Simulation summary

We ran PW91 on Al2SrB2O7 in R32, No. 155 and found that its heat of formation is -2.96 eV atom⁻¹.
When ordered W0.5Mo0.5Se2 in P-6m2, No. 187 (-1.6% biaxial strain parallel to (0001)) is calculated with DFT-LDA, the volume per atom is 18.9 A^3/atom.
We ran DFT (PBE) on ordered Zr0.5Ti0.5O2 in I-4m2, No. 119 (+1.6% biaxial strain parallel to (001)) and found that its ΔE vs. the undeformed cell is 4.930 meV atom⁻¹ and its mean biaxial stress (tension positive) is 3.931 GPa.
We ran r2SCAN+rVV10 on SnSi2Ge3 in P3m1, No. 156 (+1% biaxial strain parallel to (0001)) and found that its volume per atom is 23.9 A^3/atom.